Calculated properties

A S substitutional on O in monoclinic hafnium oxide (on the O site with 3 Hf neighbours at a mean 2.08 Å, net spin 0 μB at charge +4 and 1 μB at charge +3, in a metastable form at charge +3) was studied in HISS + one-dimensional multiphonon theory with HSE06 coupling (remark: it has rearranged away from the named sites; the same atoms are lower as another defect; a lower electronic state was found; one charge is never the lowest (negative U); the carrier moves to other atoms on the way, and a lower barrier may exist; other routes probably dominate; depends on where the coupling is taken; such values missed their lab check badly, and real capture can be far faster), where its direct multiphonon-emission cross section for conduction-band electron capture at 300 K, q = +4 equals 1.5e-22 cm².